DFT results

HfFe4Zr (F-43m), +2% uniaxial strain along [001] / HSE06 / net magnetic moment 1.3 μB/atom
PdCoFe₂ (I4/mmm, no. 139) / WC / net magnetic moment 1.8 μB/atom
Co₂ZrEr (Fm3̄m, no. 225), ε_biax = -3% in the (110) plane / HISS / net magnetic moment 1.1 μB/atom
CuAgNi₄ (Amm2, no. 38) / r2SCAN+rVV10 / net magnetic moment 0.4 μB/atom
Co₄IrZr (F4̄3m, no. 216), +1.5% strain applied along the [001] axis / HSE06 / net magnetic moment 1.4 μB/atom
MnMg₃O₄ (Pmmm, no. 47), ε_biax = +1.6% in the (010) plane / PBEsol / net magnetic moment 0.0 μB/atom
Cu₄Ti₃ (I4/mmm, no. 139), ε_biax = +2.4% in the (001) plane / LDA / net magnetic moment 0.0 μB/atom
MnCr₃Se₈ (R3̄m, no. 166), ε_biax = -4.5% in the (0001) plane / r2SCAN+rVV10 / net magnetic moment 0.8 μB/atom
CoAg₄ (Ibam, no. 72), +0.75% strain applied along the [100] axis / HSE06 / net magnetic moment 0.4 μB/atom
Gd₃Se₂F₄ (I4/mmm, no. 139) / r²SCAN (remark: doubtful: the run may have ended in a false, metastable or unconverged electronic or spin state) / net magnetic moment 2.3 μB/atom
CuP₂MoSe₆ (C2/m, no. 12) / r2SCAN+rVV10 / net magnetic moment 0.0 μB/atom
NbFePb₂O₆ (Fm3̄m, no. 225) / PBEsol (remark: not the ground state) / net magnetic moment 0.5 μB/atom
Co5Ir (P4/mmm), -1% biaxial strain in the (001) plane / PBEsol / net magnetic moment 1.3 μB/atom
CrZr₄C₂N₃ (I4mm, no. 107) / PBEsol (remark: not the ground state) / net magnetic moment 0.2 μB/atom
Mo3Ru3Co2 (Pmm2) / r²SCAN / net magnetic moment 0.3 μB/atom
Ga₂Mn₂Se₅ (P3̄m1, no. 164) / rVV10+SOC (remark: not the ground state) / net magnetic moment 1.0 μB/atom
FeCoPd6 (P4/mmm), at 7.5 GPa / PBEsol / net magnetic moment 0.9 μB/atom
LiY2RuO6 (P21/c) / r²SCAN / net magnetic moment 0.3 μB/atom
FePt4PdAs (P4/mmm) / LDA / net magnetic moment 0.0 μB/atom
CoNi4Al5 (P3m1), at 4 GPa / MS1 / net magnetic moment 0.2 μB/atom
Fe₂Ba₂OSe₂Br₂ (I4/mmm, no. 139) / r²SCAN / net magnetic moment 0.9 μB/atom
PdPu (Pnma, no. 62) / BEEF-vdW / net magnetic moment 2.9 μB/atom
Pt₂MnSc (P4/mmm, no. 123) / r²SCAN / net magnetic moment 1.0 μB/atom
ScCrO4 (I41/amd), spins alternating (001) planes / r²SCAN / net magnetic moment 0.0 μB/atom